Simulation summary

Task: estimate the HISS result for copper in an interstitial position (Cu_{i}) in baddeleyite-type hafnium dioxide (net spin 1 μB at charge 0 and 0 μB at charge -1) (remark: one charge is never the lowest (negative U); such barriers missed their lab check, and real ones can be far lower).
Answer: classical activation energy for electron capture at charge 0, from the CC diagram 0.00 eV and activation barrier for capture of an electron at charge 0, Marcus model 0.00 eV

Task: estimate the HISS result for a chlorine atom occupying a carbon lattice site (Cl_{C}) in 4H-carborundum (on the hexagonal site of C, net spin 1 μB at charge 0 and 0 μB at charge -1) (remark: such barriers missed their lab check, and real ones can be far lower).
Answer: classical activation energy for electron capture at charge 0, from the CC diagram 0.00 eV and activation barrier for capture of an electron at charge 0, Marcus model 0.01 eV